Substitutional Ta on the Hf site adjacent to substitutional Y on the Hf site (TaHf–YHf) in orthorhombic HfO2 [Pca21] (charge +1, spin 1/2, about C1 symmetry, nucleus: Y with 8 O at 2.18 to 3.04 Å, part of the defect, 2.37 Å from the atom with the most spin) was studied in PBEsol on HSE06 geometries (remark: the electron may be partly the host's own; the isotropic part lacks core polarization), where its isotropic hyperfine constant a of yttrium-89 equals 1.25 MHz and its ⁸⁹Y dipolar hyperfine coupling constant T (A∥ = A_iso + 2T) equals -0.53 MHz.

an MFM capacitor at V = 0 (film: Pca21 Hf0.5Zr0.5O2 (001), both electrodes: IrO2 (100) with O termination) (8 cation planes thick, ordered alloy, rutile IrO2 strained to fit the film, abrupt single-domain model, polarization counted from cubic fluorite, with 1/2 O added for each outermost cation at its top interface, polarized toward the top interface, reached by spontaneous reversal from the opposite polarity) was studied in RPBE on r2SCAN+rVV10 geometries (remark: the same calculation in HSE06 missed its lab check), where its electron Schottky barrier height with polarization pointing away from the interface equals 3.29 eV, its Schottky barrier for electrons ΦBn (P toward the contact) equals 2.37 eV, its hole SBH at the interface on the tail side of the polarization vector equals 0.85 eV and its hole barrier height for polarization directed toward the interface equals 1.78 eV.

Within HSE, substitutional Y on the Ge site (YGe) in alpha-quartz GeO2 [P3121] (charge +2, spin 3/2, about C1 symmetry, nucleus: O with 2 Ge at 1.75 to 1.76 Å, 5.41 Å from the atom with the most spin) (remark: a lower, rearranged state exists; a state with opposed spins is lower; the ground state is unsure) is found to have a ¹⁷O A-tensor eigenvalue of smallest magnitude of -3.29 MHz, an intermediate-magnitude principal value of the ¹⁷O hyperfine tensor of -3.36 MHz, a ¹⁷O principal hyperfine coupling constant (largest in magnitude) of -7.75 MHz and an A_iso^core(¹⁷O) of 1.05 MHz.

A surface Al atom (bonded to 3 O, and to Cl of the adsorbate; 1.7 Å below the adsorbate-free surface's top heavy atom) beside reacted SiMe3Cl (split into C3H9Si (on O) and Cl (on Al)) on hydroxylated α-Al2O3(0001) substrate with 5.1 × 10¹⁴ terminal and 5.1 × 10¹⁴ bridging OH groups per cm² (coverage 0.73 per nm²) was studied in r2SCAN ΔSCF on r2SCAN+rVV10 geometries (remark: its lab check passed, but had no case like this; other products may be lower), where its Al 2p3/2 core-level shift with respect to the substrate line equals 0.29 eV, its ΔBE_initial(Al 2p3/2) vs. substrate peak equals 0.08 eV and its ΔBE_final(Al 2p3/2) vs. substrate peak equals 0.21 eV.

interstitial H defect near the a-Al2O3/β-Ga2O3 interface with (-201) orientation (4.2 Å into the amorphous Al2O3 from interface 2, bonded to 1 O at charge +1, bonded to 2 Al at charge -1) was studied in HSE (remark: one site in one model; one charge is only metastable; this method missed its lab check; includes rebonding), where its vertical level above valence band of β-Ga2O3 (charge 0 to +1) equals 0.84 eV, its lattice relaxation energy following the vertical 0 → +1 transition equals 5.63 eV and its mass-weighted distortion ΔQ (+1/0) equals 3.7 amu^½ Å.

Within r2SCAN-D4//ωB97X-D3(BJ), the gas-phase reaction MoOCl4 + SiF(OH)(OSiH3)2 → Mo(OSiF(OSiH3)2)(OH)Cl4 (second reactant: a molecular model of a silanol beside a fluoride; surface modeled: silica) (remark: not checked against measurements) is found to have a ΔrH(298 K) of 8.4 kJ mol⁻¹.

Within PBE0-D3(BJ)/SMD//B3LYP-D4, the aqueous cleavage of the Ge-Ge bond of Ge(OH)-Ge at a corner of a ten-atom cage cut from germanium and capped with H, as on a (111) face (a cluster model of germanium) by F⁻ (3 further explicit waters, etchant at 1 mol/L, direct path with no adduct) (remark: this method missed its lab check) is found to have a free energy of the pre-reaction complex with respect to the isolated reactants at 25 °C of 24.1 kJ mol⁻¹, a free energy at 25 °C of the bond-cleaved intermediate with a new group on the centre, relative to the isolated reactants of 107.2 kJ mol⁻¹, a free energy of the hydrogen-transfer transition state TS2 with respect to the isolated reactants at 25 °C of 140.4 kJ mol⁻¹ and a G(product complex) − G(separated reactants) at 25 °C of 74.9 kJ mol⁻¹.

The reaction O-AlEt2* + N2H4 → O-AlEt(NHNH2)* + C2H6 (co-reactant's ligand exchange; following O-H* + AlEt3 → O-AlEt2* + C2H6; the grafted Al is bonded to one O and one OH of the surface) on α-cristobalite SiO2(101) with 4.9 single silanols per nm² (1.63 nm² cell) was studied in r2SCAN+rVV10, where its position of the slab's highest filled level on the vacuum scale prior to the reaction step equals -5.91 eV, its lowest unoccupied orbital energy of the unreacted slab on the vacuum scale equals -1.64 eV and its change in the supercell dipole moment along the outward surface normal from the pre-reaction surface to the TS equals 0.86 e Å.

Substitutional Al on the Si site adjacent to antisite Si on the N sublattice (AlSi–SiN) in beta-Si3N4 (charge +1, spin 1/2, on the N site with 3 Si at a mean 1.73 Å, about C1 symmetry, nucleus: N with 2 Si at 1.70 to 1.71 Å and 1 Al at 1.78 Å, 2.94 Å from the atom with the most spin) was studied in DD-PBE0 on HSE06 geometries (remark: this charge is never the stable one), where its isotropic part of the nitrogen-14 hyperfine tensor equals 23.4 MHz, its dipolar hyperfine coupling T of ¹⁴N (A∥ = A_iso + 2T) equals 4.12 MHz and its Voronoi atomic spin population ρ equals 0.082 electrons.

interstitial Y in amorphous ZrB2 (relaxed from the largest voids, mean over sites) was studied in RPBE on r2SCAN geometries (remark: not checked against measurements; a learned potential made the glass; the glass settled further at some sites), where its solution energy with bulk yttrium as the reference state equals 1.45 eV.

A C atom (bonded to 3 H and O; one of 4 alike) of intact adsorbed Ge(OMe)4 on clean Cu(111) (coverage 1.14 per nm²) was studied in PBEsol ΔSCF on r2SCAN+rVV10 geometries (remark: not checked against measurements; at best metastable, as a reacted form is lower; the hole is probably overscreened in this small cell; a charge-transfer final state, so the main line may lie higher), where its core-level C 1s binding-energy shift (relative to C bonded to 3 H and O in gaseous Ge(OMe)4, after adding the adsorbate-free surface's work function) equals -1.13 eV.

A Cl atom (bonded to 2 Ga of the surface) of reacted SiHCl3 (split into Cl2HSi (on Ga and O) and Cl (on Ga)) on clean β-Ga2O3(010) slab (coverage 0.73 per nm²) was studied in r2SCAN ΔSCF on r2SCAN+rVV10 geometries (remark: its lab check passed, but had no case like this; the surface is metastable, as it has a lower form; other products may be lower), where its Cl 2p3/2 binding energy (referenced to the vacuum level of the adsorbate-free surface, calibrated to one measured line) equals 205.47 eV.